{"compound": "CsBBr4", "space_group": "Cmcm", "method": "r2SCAN+rVV10", "mean Bader charge (Cs) [e]": 0.87, "mean Bader charge (B) [e]": 1.54, "mean Bader charge (Br) [e]": -0.60}
{"compound": "Fe2GaCl8", "space_group": "Cm", "method": "r2SCAN+U+rVV10", "energy above hull [meV/atom]": 118, "density [g/cm³]": 2.77}
{"compound": "Pb2NiPuO8", "space_group": "Cmmm", "method": "r2SCAN+U", "formation energy [eV per atom]": -1.60}
{"compound": "Ra2InRuO6", "space_group": "Fm-3m", "method": "HSE06", "calculated least direct gap [eV]": 2.48}
{"compound": "AcBi3S6", "space_group": "P21/m", "method": "r2SCAN+rVV10", "mean Bader charge (Bi) [e]": 1.39, "mean Bader charge (Ac) [e]": 2.07, "mean Bader charge (S) [e]": -1.04}
{"compound": "Rb4P2S6·6H2O", "space_group": "P21/c", "method": "r2SCAN", "bulk modulus [GPa]": 17}
{"compound": "K2Na2SeS", "space_group": "P4mm", "method": "r2SCAN+rVV10 shifted to the HSE06 gap", "refractive index at 589 nm (across c)": 1.95, "refractive index at 589 nm (along c)": 1.99}
{"compound": "ordered MgTe0.75Se0.25", "space_group": "R3m", "method": "r2SCAN+rVV10", "bulk modulus [GPa]": 41}